First-principles data

* fcc Ar (space group Fm-3m, #225): B1WC computed direct gap Eg,dir 10.28 eV [measured: band gap = 14.2 eV (fcc)]
* K2PdS2 (space group Pbam): DFT (LDA) computed direct gap Eg,dir 1.555 eV
* andalusite (Al2SiO5), at a pressure of 16 GPa: evGW@r²SCAN computed direct gap Eg,dir 8.812 eV, median optical transition energy 17.78 eV [measured: Al2SiO5 (andalusite, Pnnm) at ambient pressure: band gap = 9.2 eV (300 K, normal-incidence specular reflectance)]
* HgCd2S3 (space group P3m1, #156): LDA (VWN) computed direct gap Eg,dir 0.156 eV
* ordered Hf0.8Zr0.2Se2, 2D slab, biaxially strained in plane by +3%: DFT (PBEsol) computed direct gap Eg,dir 1.276 eV
* BTe3O3F15 (space group P6_3/m, #176), ε_biax = +3% in the (0001) plane: r²SCAN+D3(BJ) computed direct gap Eg,dir 5.036 eV
* Ga2TeSe2 (space group P1, #1), ε_biax = +1.2% in the (001) plane: hybrid DFT (HSE06) computed direct gap Eg,dir 2.005 eV
* C2H6Cl2SO (space group P21), at 2 GPa: r²SCAN+D3(BJ) computed direct gap Eg,dir 2.774 eV